Computed values

Y8Bi2TeS5 (space group No. 71); SevenNet-0 (machine-learned potential); atomic volume 24.9 Å³/atom
Ca2Nb3O8 (space group No. 12); r²SCAN-L (remark: doubtful: a missing or small moment may come from starting with too little spin, or none); N(E) within ~0.4 eV of E_F 0.298 states/eV per atom
Pt2Ag3, (110)-oriented slab, approximately 9 Å thick, {210} in cubic notation, with copper replacing the outermost silver; PBEsol; average nearest-neighbour interatomic distance 2.646 Å; thickness between the outermost atoms 7.685 Å; shortest interatomic distance between a substituted site and the remainder of the film 2.512 Å
WSSe (space group No. 58), 2D form, 1L nanosheet; mTASK; IP 5.29 eV
Sc3P2 (space group No. 62), substitutional Sb on the P site (Sb_P) (7-fold site), on 1 of 16 sublattice sites; MACE-MPA-0 (machine-learned potential); ΔE_sub 1.80 eV
Rh2Pt3 (space group I4/mmm); vdW-DF2 (remark: doubtful: it includes the strain energy of another functional's geometry); ΔE_f 0.15 eV/atom
Mn2Pd3 (space group No. 139); PBEsol+DMFT (remark: not the ground state); largest lasting magnetic moment of any d shell in the paramagnetic regime 4.034 Bohr magnetons; largest instantaneous d-electron local moment 4.112 Bohr magnetons
Pu2BiSb (space group No. 123); LDA; calculated bandgap 0.00 eV
ScTi2N2 (space group Immm), (010) surface, 10.3 Å film; r2SCAN; specific surface energy 1.85 J/m²
Mg4Ag3In (space group No. 123), neutral In vacancy defect (v_In), 64-atom supercell, referenced to the pure elements; PBEsol; formation energy 0.40 eV
C14 Laves phase ScTc2 (space group P63/mmc), neutral Tc vacancy (6-fold site), 36-atom cell; r²SCAN+SOC; N(E) within ~0.4 eV of E_F 0.884 states/eV per atom
La18Ir3Co2Ni (space group No. 2); r2SCAN; calculated bandgap 0.00 eV